## Mg1 Sr2 Zn3 (Imm2)
DFT (r2SCAN) results
Sr-4d N(EF) per eV per Sr atom: 1.03
Zn-3d N(EF) per eV per Zn atom: 0.006

## Ca2 Mg1 Zn7 (P-4m2)
DFT (r2SCAN) results
Ca-3d N(EF) per eV per Ca atom: 0.68
Zn-3d N(EF) per eV per Zn atom: 0.007

## Na1 Pd4 Sr1 (F-43m)
DFT (r2SCAN) results
Sr-4d N(EF) per eV per Sr atom: 0.15
Pd-4d N(EF) per eV per Pd atom: 0.51

## Au1 Cu1 Rh1 Zn1 (Pmmm)
DFT (r2SCAN) results
Rh-4d N(EF) per eV per Rh atom: 1.29
Cu-3d N(EF) per eV per Cu atom: 0.25
Au-5d N(EF) per eV per Au atom: 0.13
Zn-3d N(EF) per eV per Zn atom: 0.010

## Fe1 V1 Zn2 (I4/mmm)
DFT (r2SCAN) results
V-3d N(EF) per eV per V atom: 0.99
Fe-3d N(EF) per eV per Fe atom: 0.47
Zn-3d N(EF) per eV per Zn atom: 0.013

## Ag1 Al1 Ba2 Zn2 (Ibam)
DFT (r2SCAN) results
Ba-5d N(EF) per eV per Ba atom: 0.85
Ag-4d N(EF) per eV per Ag atom: 0.038
Zn-3d N(EF) per eV per Zn atom: 0.008
Al-3p N(EF) per eV per Al atom: 0.59

## Y2Ni2Ga7Ge (I4mm)
DFT (r2SCAN) results
Y-4d N(EF) per eV per Y atom: 0.39
Ni-3d N(EF) per eV per Ni atom: 0.35
Ga-4s N(EF) per eV per Ga atom: 0.052
Ga-4p N(EF) per eV per Ga atom: 0.19
Ge-4s N(EF) per eV per Ge atom: 0.088
Ge-4p N(EF) per eV per Ge atom: 0.28

## Pd6 Se1 Sn2 (P-62m)
DFT (r2SCAN) results
Pd-4d N(EF) per eV per Pd atom: 0.19
Sn-5s N(EF) per eV per Sn atom: 0.052
Sn-5p N(EF) per eV per Sn atom: 0.29
Se-4p N(EF) per eV per Se atom: 0.35

## In5 Pd3 Y2 (Cmc21)
DFT (r2SCAN) results
Y-4d N(EF) per eV per Y atom: 0.71
Pd-4d N(EF) per eV per Pd atom: 0.18
In-5s N(EF) per eV per In atom: 0.059
In-5p N(EF) per eV per In atom: 0.38

## Ga2 Rh1 Sc8 (C2/m)
DFT (r2SCAN) results
Sc-3d N(EF) per eV per Sc atom: 0.56
Rh-4d N(EF) per eV per Rh atom: 0.13
Ga-4s N(EF) per eV per Ga atom: 0.013
Ga-4p N(EF) per eV per Ga atom: 0.13

## Au2 Co3 Ga8 (Cmmm)
DFT (r2SCAN) results
Co-3d N(EF) per eV per Co atom: 0.67
Au-5d N(EF) per eV per Au atom: 0.074
Ga-4s N(EF) per eV per Ga atom: 0.050
Ga-4p N(EF) per eV per Ga atom: 0.20

## Bi1 C2 Ge1 Hf4 (P-6m2)
DFT (r2SCAN) results
Hf-5d N(EF) per eV per Hf atom: 0.50
Ge-4s N(EF) per eV per Ge atom: 0.027
Ge-4p N(EF) per eV per Ge atom: 0.39
C-2p N(EF) per eV per C atom: 0.069
Bi-6s N(EF) per eV per Bi atom: 0.045
Bi-6p N(EF) per eV per Bi atom: 0.40

## Cu5 Hf1 Pt6 (Cmmm)
DFT (r2SCAN) results
Hf-5d N(EF) per eV per Hf atom: 0.25
Pt-5d N(EF) per eV per Pt atom: 0.31
Cu-3d N(EF) per eV per Cu atom: 0.16

## ScAu4Zn2Al (R-3m)
DFT (r2SCAN) results
Sc-3d N(EF) per eV per Sc atom: 0.95
Au-5d N(EF) per eV per Au atom: 0.069
Zn-3d N(EF) per eV per Zn atom: 0.007
Al-3p N(EF) per eV per Al atom: 0.27

## Au1 Ba1 Sn1 Te3 (P21/m)
r2SCAN+rVV10 results
Ba-5d N(EF) per eV per Ba atom: 0.15
Au-5d N(EF) per eV per Au atom: 0.14
Sn-5s N(EF) per eV per Sn atom: 0.38
Sn-5p N(EF) per eV per Sn atom: 0.041
Te-5s N(EF) per eV per Te atom: 0.007
Te-5p N(EF) per eV per Te atom: 0.43

## NiRh4Pt7 (P-3m1)
DFT (r2SCAN) results
Ni-3d N(EF) per eV per Ni atom: 0.69
Rh-4d N(EF) per eV per Rh atom: 1.84
Pt-5d N(EF) per eV per Pt atom: 1.16

## Al3 Sr3 Zn2 (Cmcm)
DFT (r2SCAN) results
Sr-4d N(EF) per eV per Sr atom: 0.62
Zn-3d N(EF) per eV per Zn atom: 0.010
Al-3p N(EF) per eV per Al atom: 0.60

## Au1 Hf2 Zn16 (R3m)
DFT (r2SCAN) results
Hf-5d N(EF) per eV per Hf atom: 0.83
Au-5d N(EF) per eV per Au atom: 0.039
Zn-3d N(EF) per eV per Zn atom: 0.006

## Cr5 Ni1 Rh6 (Immm)
DFT (r2SCAN) results
Cr-3d N(EF) per eV per Cr atom: 0.70
Ni-3d N(EF) per eV per Ni atom: 0.83
Rh-4d N(EF) per eV per Rh atom: 0.63

## Al1 Ru3 Y3 (Cmcm)
DFT (r2SCAN) results
Y-4d N(EF) per eV per Y atom: 0.42
Ru-4d N(EF) per eV per Ru atom: 0.86
Al-3p N(EF) per eV per Al atom: 0.18

## In4 La3 Ni2 (C2/m)
DFT (r2SCAN) results
La-5d N(EF) per eV per La atom: 0.43
La-4f N(EF) per eV per La atom: 0.070
Ni-3d N(EF) per eV per Ni atom: 0.37
In-5s N(EF) per eV per In atom: 0.018
In-5p N(EF) per eV per In atom: 0.32

## NbW3 (Fm-3m)
DFT (r2SCAN) results
Nb-4d N(EF) per eV per Nb atom: 0.27
W-5d N(EF) per eV per W atom: 0.35

## B2 Cr2 Ir1 (Immm)
DFT (r2SCAN) results
Cr-3d N(EF) per eV per Cr atom: 0.69
Ir-5d N(EF) per eV per Ir atom: 0.38
B-2p N(EF) per eV per B atom: 0.20

## Ag4 S4 Sb1 (Cmcm)
DFT (r2SCAN) results
Ag-4d N(EF) per eV per Ag atom: 0.045
Sb-5s N(EF) per eV per Sb atom: 0.22
Sb-5p N(EF) per eV per Sb atom: 0.092
S-3p N(EF) per eV per S atom: 0.22